DFT results

Task: estimate the r2SCAN meta-GGA result for SrInAlF6 (P312, no. 149).
Answer: atomic volume 17.7 Å³ per atom

Task: estimate the r2SCAN meta-GGA result for CsRbAu2 (Amm2, no. 38).
Answer: atomic volume 38.2 Å³ per atom

Task: estimate the r²SCAN+U result for FrRa2Cr2F11 (I4/mmm).
Answer: atomic volume 18.3 Å³ per atom

Task: estimate the r2SCAN meta-GGA result for Nb12In3Sn (Pmmm, no. 47).
Answer: atomic volume 18.7 Å³ per atom